| formula | symmetry | system | functional | remark | result |
|---|---|---|---|---|---|
| cyclo[CH(SiI3)CHCHCHCH] adsorbed on the Si-terminated (112) surface of tetragonal MoSi2 | - | - | rev-vdW-DF2 | - | shortest C-Si distance (adsorbate C, surface Si) 2.00 Å; r_max(I–Si), adsorbate-internal bonds 2.49 Å; Si–C bond distance in the adsorbate 1.89 Å; length of the longest C-C bond within the adsorbed species 1.56 Å |
| OH⁻-mediated Sc–N bond scission in the ScN model cluster Sc(OH)2(H2O)-NHSc(OH)2(H2O) in water | - | 3 further explicit waters, etchant at 1 mol/L, hydrolysis | ωB97M-V/SMD//B3LYP-D4 | this method missed its lab check; includes the metal's uptake of water; the metal may hold too few waters; forms with a further bridge, which can be much lower, were left out | complexation free energy at 25 °C (reactant complex minus separated reactants) -81.9 kJ mol⁻¹; Gibbs energy of the transition state relative to the separated reactants (Sc-N breaks and H transfer, 25 °C) -37.9 kJ/mol; ΔG_PC relative to isolated reactants (T = 25 °C) -113.4 kJ mol⁻¹ |
| Sc-doped wurtzite GaN with Sc on 50% of cation sites | - | (0001) film at +1% biaxial strain, one quasi-random Ga24Sc24N48 cell, uniform polarization reversal through the layered hexagonal structure | GGA-PBEsol | - | spontaneous polarization P_s (half the switched charge along c) 92.1 μC/cm² |
| 4-atom Ir cluster on the Ag(111) surface | - | lowest form found, unreacted with the surface | GGA-PBEsol | the same calculation in r2SCAN+rVV10 missed its lab check | energy gain per atom on clustering of isolated adatoms (positive if clustering is favorable) 1.96 eV; energy cost of splitting off one atom as an isolated adatom 3.15 eV; formation energy per metal atom (reference: bulk metal) 2.55 eV; average binding energy per atom of the supported cluster, free-atom reference (positive = bound) 5.83 eV; E_2 + E_2 − E_N (adsorbed clusters, N the total number of atoms) 3.48 eV |
| gaseous CBr3I | - | name: tribromoiodomethane | B2GP-PLYP-D3(BJ)//ωB97X-D3(BJ) | - | vertical IP 9.55 eV |
| non-crystalline Si3N4 with 4.3 surface NH2 and 4.3 surface NH per square nanometer | - | MoO2Cl2 adsorbed on a full inhibitor layer of 1,2-ethanedithiol (bound by ethanedithiol + NH2* → C2H5S2* + NH3; 3.4 per nm²), less one molecule per cell,, 1.16 nm² cell | r²SCAN+rVV10 | one patch of a glass that a learned potential made; the reference layer relaxed to a lower form; the slab has a lower form | d_min(O_molecule–H_surface) 2.27 Å; d_min(Cl_molecule–H_surface) 2.21 Å; shortest distance from the molecule's Mo to an inhibitor's S 2.77 Å; Δz of the precursor's Mo from the undisturbed layer's top heavy atom, positive above it -0.9 Å; Bader charge of the adsorbate -0.20 e |
| near-interfacial V_O in an amorphous Al2O3/In3GaZn2O8 bilayer, both layers amorphous | - | 4.2 Å into the amorphous Al2O3 from interface 1, at a site bonded to 3 Al | HSE | one site in one model; one charge is only metastable; this method missed its lab check | defect level (+1/0) above E_V of a-In3GaZn2O8 3.67 eV; trap depth below the conduction band of amorphous In3GaZn2O8, +1/0 transition -1.41 eV; defect level (+1/0) above E_V of a-Al2O3 3.71 eV; trap depth below the conduction band of amorphous Al2O3, +1/0 transition 1.73 eV |
| SiHF + Br⁺ + 2e⁻ channel in the electron ionization of gas-phase SiHFBr | - | - | PBE0-D3(BJ)//ωB97X-D3(BJ) | not checked against measurements | minimum energy thermochemically required for the reaction at 0 K 14.64 eV |
| 4H-silicon carbide | - | complex of Se substituting for Si and a Si vacancy, in the lowest form on its migration path | DD-r²SCAN | a rival form or path lies close; the supercell may bias an open shell's anisotropy; not checked against measurements | minimum principal component of the elastic dipole tensor, charge state +1, Fermi level at the valence band maximum (positive for expansion) -25.8 eV; second-largest principal value of the elastic dipole tensor P_ij at q = +1 with the Fermi level at the valence band edge (positive sign for expansion) -3.1 eV; P_1 in the +1 charge state for E_F = E_v (elastic dipole principal values ordered P_1 ≥ P_2 ≥ P_3, positive for dilatation of the crystal) 5.2 eV |
| Si nitride Si-N bond cleavage by OH⁻ (Si(OH)3-NHSiH3 cluster, aqueous phase) | - | 3 further explicit waters, etchant at 1 mol/L, an alternative to the lowest path found, associative path | PBE0-D3(BJ)/SMD//B3LYP-D4 | this method missed its lab check; ωB97M-V's Si-N barriers are far below those from measured etch rates | Gibbs free energy of activation ΔG‡ at 25 °C for the greatest climb from the reactants or any previously reached minimum 63.5 kJ mol⁻¹ |
| LuAlB4 | Cmmm | r2SCAN structure, axes c < a < b | r²SCAN with spin–orbit coupling + Boltzmann transport with a constant mean free path | the same calculation in r2SCAN missed its lab check; so anisotropic that a polycrystal's value can lie far from the mean | n_H(295 K) from the magnitude of the mean Hall coefficient 5.86 ×10²² cm⁻³; Hall mobility per nanometre of carrier mean free path (T = 295 K) 0.487 cm²/Vs |
| ZrO2 | P42/nmc | tetragonal structure, in shear on (010) along [001], other stresses relaxed | r²SCAN | - | minimum Zr–O distance at maximum stress among atoms that are neighbors in the unstrained crystal 2.06 Å; maximum Zr–O bond length at peak stress (bonds as defined in the unstrained crystal) 2.55 Å |